Computed values

We ran DD-r²SCAN on interstitial Ti in wurtzite GaN (μ_tot(q = +4) = 0 μB, μ_tot(q = +3) = 1 μB) (remark: an unsure charge correction; such barriers missed their lab check, and real ones can be far lower) and found that its activation barrier for capture of an electron at charge +4, Marcus model is 1.53 eV, its classical h⁺ capture barrier (CCD curve crossing, q_initial = +3) is 0.01 eV and its Marcus barrier for hole capture in charge state +3 is 0.00 eV.
We ran DD-r²SCAN on Ti on Si's site in diamond cubic Si [Fd-3m] (net spin 0 μB at charge 0 and 1 μB at charge -1) (remark: such barriers missed their lab check, and real ones can be far lower) and found that its activation barrier for capture of an electron at charge 0, Marcus model is 0.18 eV.
When Pd on Si's site in 4H-SiC [P63mc] (on the hexagonal site of Si, net spin 1 μB at charge +1 and 2 μB at charge 0) is calculated with DD-r²SCAN (remark: such barriers missed their lab check, and real ones can be far lower), the Marcus barrier for hole capture in charge state 0 is 0.53 eV.
When Au incorporated on the Si sublattice in α-quartz SiO2 (μ_tot(q = 0) = 1 μB, μ_tot(q = -1) = 0 μB) is calculated with r²SCAN (remark: such barriers missed their lab check, and real ones can be far lower), the Marcus barrier for hole capture in charge state -1 is 0.21 eV.
We ran HSE06 on the Ga–vacancy complex (Ga_{Si}–V_{Si}) in zinc-blende SiGe (ordered alloy, total magnetic moment 0 μB for q = +1 and 1 μB for q = 0) (remark: the same atoms are lower as another defect; the carrier changes its orbital on the way; such barriers missed their lab check, and real ones can be far lower) and found that its activation barrier for capture of an electron at charge +1, Marcus model is 1.60 eV, its classical h⁺ capture barrier (CCD curve crossing, q_initial = 0) is 0.00 eV and its Marcus barrier for hole capture in charge state 0 is 0.00 eV.
We ran HSE06 on interstitial N in monoclinic Ga2O3 (μ_tot(q = +3) = 0 μB, μ_tot(q = +2) = 1 μB, q = +3 in a metastable atomic configuration) (remark: the same atoms are lower as another defect; such barriers missed their lab check, and real ones can be far lower) and found that its activation barrier for capture of an electron at charge +3, Marcus model is 0.30 eV.
We ran r²SCAN on W incorporated on the Hf sublattice in ZrHfO4 [Pc] (μ_tot(q = -5) = 1 μB, μ_tot(q = -6) = 0 μB) (remark: one charge is never the lowest (negative U); the same atoms are lower as another defect; an unsure charge correction; one charge would lose its carrier to a band; the carrier changes its orbital on the way; from an extrapolated curve; such barriers missed their lab check, and real ones can be far lower) and found that its activation barrier for capture of an electron at charge -5, Marcus model is 0.42 eV.
When Ir incorporated on the Al sublattice in α-Al2O3 (μ_tot(q = 0) = 0 μB, μ_tot(q = -1) = 1 μB) is calculated with HISS (remark: such barriers missed their lab check, and real ones can be far lower), the activation barrier for capture of an electron at charge 0, Marcus model is 0.03 eV.
We ran DD-r²SCAN on Mn incorporated on the Si sublattice in beta-Si3N4 (μ_tot(q = -1) = 4 μB, μ_tot(q = -2) = 5 μB) (remark: such barriers missed their lab check, and real ones can be far lower) and found that its activation barrier for capture of an electron at charge -1, Marcus model is 2.41 eV and its Marcus barrier for hole capture in charge state -2 is 1.65 eV.
We ran HISS on Cd on Al's site in wurtzite AlN [P63mc] (net spin 2 μB at charge +1 and 1 μB at charge 0) (remark: such barriers missed their lab check, and real ones can be far lower) and found that its Marcus barrier for hole capture in charge state 0 is 0.00 eV.
We ran r²SCAN on Mn on La's site in hexagonal La2O3 [P-3m1] (net spin 2 μB at charge +2 and 3 μB at charge +1) (remark: one charge is never the lowest (negative U); such barriers missed their lab check, and real ones can be far lower) and found that its activation barrier for capture of an electron at charge +2, Marcus model is 0.54 eV.
When W incorporated on the Hf sublattice in monoclinic HfO2 [P2_1/c] (μ_tot(q = +1) = 1 μB, μ_tot(q = 0) = 2 μB) is calculated with HSE06 (remark: the host also self-traps holes; such barriers missed their lab check, and real ones can be far lower), the Marcus barrier for hole capture in charge state 0 is 1.59 eV.
When Ru incorporated on the Ga sublattice in zinc-blende GaP (μ_tot(q = +1) = 0 μB, μ_tot(q = 0) = 1 μB) is calculated with r²SCAN (remark: such barriers missed their lab check, and real ones can be far lower), the activation barrier for capture of an electron at charge +1, Marcus model is 1.41 eV, the classical h⁺ capture barrier (CCD curve crossing, q_initial = 0) is 0.46 eV and the Marcus barrier for hole capture in charge state 0 is 0.34 eV.